Simulation summary

1. non-crystalline InGaZnO$_{4}$, Ga atom (bonded to 4 O; to 5 O without the defect; 2.11 Å from the defect) at an O vacancy holding one H (charge +1; as H on metal; the missing O was bonded to 1 In and 2 Ga; nearest metals Ga at 1.9 Å, Ga at 2.1 Å, In at 2.3 Å, Zn at 2.8 Å and Zn at 3.1 Å): DFT (r2SCAN) (remark: not checked against measurements; a learned potential made the glass; includes a lasting rearrangement of the glass; without the cell's charged background, about 0.2 eV higher per unit of positive charge; with the core hole its sign may differ) Ga 1s binding energy shift without final-state effects, relative to the Ga average in the defect-free film 0.01 eV, Ga 1s binding energy shift without final-state effects, relative to the same atom in the absence of the defect 0.45 eV
2. (101) surface of α-cristobalite SiO$_{2}$ with a single-silanol density of 4.9 nm⁻², C atom (bonded to 3 C and Y; one of 3 alike) of intact adsorbed Y(MeCp)3, at a coverage of 0.61/nm²: r²SCAN ΔSCF on r²SCAN+rVV10 geometries (remark: its lab check passed, but had no case like this) carbon 1s ionisation energy referred to the adsorbate-free surface's vacuum level after calibration against a single measured line 289.23 eV
3. interstitially incorporated Ru in amorphous AlN, mean over the most stable site of each cell: DD-PBE0 on r²SCAN geometries (remark: not checked against measurements; a learned potential made the glass; charge or spin leaves the guest in some cells) (+4/+3) level relative to the valence band maximum 0.41 eV, (+3/+2) level relative to the valence band maximum 0.78 eV
4. adsorbate-free (111) surface of CoSi$_{2}$ with Si/Co/Si as its top three atomic layers, surface Co atom (bonded to 7 Si, and to Br of the adsorbate; 0.5 Å below the adsorbate-free surface's top heavy atom; one of 2 alike) beside reacted Br2 (split into 2 × Br (on Co and Si)), at a coverage of 0.91/nm²: r²SCAN ΔSCF on r²SCAN+rVV10 geometries (remark: its lab check passed, but had no case like this; other products may be lower) XPS chemical shift of Co 2p3/2 from the substrate component -0.31 eV, initial-state component of the Co 2p3/2 binding energy shift with respect to the substrate line -0.13 eV, final-state contribution to the Co 2p3/2 core-level shift relative to the substrate peak -0.18 eV
5. Al$_{2}$O$_{3}$ (amorphous) between the (111) faces of two platinum electrodes, Pt atom (bonded to 9 Pt at 2.70 to 2.92 Å; in the electrode's outer plane) in a stack: PBEsol ΔSCF on r²SCAN geometries (remark: atoms' shifts narrowly missed their lab check; one small model of the interface) shift in Pt 4f binding energy from its average over the electrode's interior platinum atoms -0.46 eV, initial-state contribution to the Pt 4f core-level shift relative to the mean line inside the electrode -0.50 eV, screening part of the Pt 4f XPS chemical shift, measured from the mean peak position inside the electrode 0.04 eV
6. initially bare wurtzite ZnO(10$\bar{1}$0) after substituting 2 F for each of 8.9 O per nm², in-plane supercell area: 1.34 nm2: rev-vdW-DF2//r²SCAN+rVV10 ΔE$_{vac}$ vs. the unmodified surface (referenced to the potential deep in the slab) 1.67 eV
7. SiH$_{2}$F$_{2}$* ⟶ SiH$_{2}$F* + F* at the Si-terminated (011) facet of PtSi (lattice constants b < a < c): rev-vdW-DF2 (remark: not checked against measurements) reaction energy at infinite separation of the adsorbed species -1.06 eV
8. an isolated pair of neutral Cd and Lu atoms, lowest electronic state found: scalar-relativistic r²SCAN excitation energy from the lowest to the next electron configuration found at 0.4 Å 0.46 eV, excitation energy from the lowest to the next electron configuration found at 0.45 Å 0.75 eV, excitation energy from the lowest to the next electron configuration found at 0.6 Å 0.49 eV, excitation energy from the lowest to the next electron configuration found at 0.7 Å 0.16 eV, excitation energy from the lowest to the next electron configuration found at 0.8 Å 0.20 eV, excitation energy from the lowest to the next electron configuration found at 0.9 Å 0.79 eV
9. reaction Al(C2H5)3* + TiCpCl3* → Al(C2H5)3Cl* + TiCpCl2* on Al-terminated Al3Ti(110): harmonic transition-state theory on r²SCAN+rVV10//rev-vdW-DF2 (remark: the same calculation in rev-vdW-DF2 missed its lab check on barriers; may include the slab's own magnetism; no saddle was found on the path; a reactant or product has no intact minimum) log10 of the reverse rate constant in s⁻¹ at 300 °C, per site at unit coverages 2.5
10. P_Sc in Al$_{3}$Sc(111) (Al/Sc-terminated, site depth 4.9 Å), optimized geometry has P off its nominal site: rev-vdW-DF2 height h of P above the top atoms of the bare surface -4.24 Å, displacement Δr of P from its nominal lattice site 1.03 Å, distance from the phosphorus atom to its nearest aluminum neighbor 2.40 Å, Bader charge on P -2.19 e, largest shift in a host atom's position 0.20 Å
11. CHCHCCHCH(ads) → CHCHC(ads) + C$_{2}$H$_{2}$(ads) on NiSi$_{2}$(111) with Si termination: optB88-vdW//rev-vdW-DF2 (remark: the same calculation in rev-vdW-DF2 missed its lab check) E$_{TS}$ − E$_{IS}$, with the adsorbed reactant as initial state 1.75 eV
12. tetragonal TaAs (tantalum monoarsenide) in #109, suspended (001)-oriented film, 0.59 nm in thickness,, asymmetric slab of 4 atomic layers, Ta-terminated top surface, 300 K, transport along the higher-conductivity in-plane <100> direction: PBEsol on rescaled r²SCAN geometries (remark: not checked against measurements) ballistic conductance normalised to width 4.89 G₀/nm, ballistic electrical conductance divided by cross-section area 0.651 ×10¹⁵ S/m², ratio of ballistic conductance per cross-sectional area to that of the bulk 16.1, (σ/τ)/(σ/τ)_bulk at equal constant τ 10.8, percentage of ballistic conductance carried by majority-spin electrons 60 %
13. second transition state for H$_{2}$SO$_{4}$-assisted hydrolysis of the Si–N bond in the silicon nitride cluster model Si(NHSiH$_{3}$)$_{3}$-NH$_{2}$ in aqueous solution, 3 further explicit waters, etchant at 1 mol/L, its parts already together, associative path; at this point: H transfer: B3LYP-D4/C-PCM Si–N distance to the leaving group 1.978 Å, imaginary frequency magnitude 813 cm^-1
14. monoclinic HfO2 in P21/c, Os on Hf's site, net spin 2 μB at charge +2 and 3 μB at charge +1: DFT (r2SCAN) (remark: a lower electronic state was found; the carrier changes its orbital on the way; such barriers missed their lab check, and real ones can be far lower) non-radiative electron-capture barrier by Marcus theory, starting from charge state +2 1.05 eV
15. gas-phase reaction between MoO$_{2}$F$_{2}$ and CH$_{3}$OH yielding the addition product MoO(CH$_{3}$O)(OH)F$_{2}$: ωB97X-D3(BJ) atomic charge of Mo in the first reactant from Hirshfeld population analysis 1.10 e, reacting H-O bond distance in reactant 2 0.96 Å, MBO(H–O) for the reacting bond in the second reactant 0.98
16. a-In–Ga–Zn–O with cation ratio In:Ga:Zn = 4:1:1, O atom (bonded to 3 In and 1 Zn; 3.05 Å from the defect) at interstitial H (charge -1; as a hydroxyl; nearest metals In at 2.4 Å, Zn at 2.5 Å, In at 2.5 Å, In at 2.8 Å and In at 2.9 Å): DFT (r2SCAN) (remark: not checked against measurements; a learned potential made the glass; metals trap two of the electrons, and in HSE06 such forms are almost never as stable as charge +1; includes a lasting rearrangement of the glass; without the cell's charged background, about 0.2 eV higher per unit of positive charge; with the core hole its sign may differ) O 1s binding energy shift without final-state effects, relative to the O average in the defect-free film 0.13 eV, O 1s binding energy shift without final-state effects, relative to the same atom in the absence of the defect 0.05 eV